Calculated properties

## BaMgPd2Cd2 [P-3m1]
rSCAN results
DOS within ~0.2 eV of EF: 0.423 states/eV per atom

## yttrium nickel silicide (YNi4Si) [Cmmm]
PBEsol results
DOS within ~0.2 eV of EF: 0.604 states/eV per atom

## lanthanum oxide (LaO2) [Fm-3m]
PBEsol results
DOS within ~0.2 eV of EF: 1.788 states/eV per atom
avg. Fermi velocity vF: 1.746 10⁵ m/s
energy per atom referenced to the Immm structure: 224.7 meV per atom

## W2SiGe [P2/m], on the lattice of Ti2SiGe
vdW-DF2 results
remark: doubtful: a control may not isolate what it is meant to, or may not be quite as described
DOS within ~0.2 eV of EF: 0.872 states/eV per atom
avg. Fermi velocity vF: 4.041 10⁵ m/s

## barium copper gallium sulfide (BaCu2GaS4) [I-42m]
r2SCAN results
DOS within ~0.2 eV of EF: 0.480 states/eV per atom

## calcium iridium boride (CaIr3B) [Pm-3m]
LDA (VWN) results
DOS within ~0.2 eV of EF: 0.401 states/eV per atom

## intermetallic Y4Au3Zn [P4/mmm]
HSE06 results
DOS within ~0.2 eV of EF: 0.433 states/eV per atom

## intermetallic Au2AgSn [I-4m2]
r2SCAN results
DOS within ~0.2 eV of EF: 0.270 states/eV per atom
avg. Fermi velocity vF: 9.804 10⁵ m/s
Drude plasma energy ħω_p averaged over directions: 6.512 eV
intraband plasma frequency ωp (E ∥ ab): 7.071 eV
intraband plasma frequency ωp (E ∥ c): 5.219 eV
product of resistivity and electron mean free path, averaged over directions: 13.53 10⁻¹⁶ Ω m²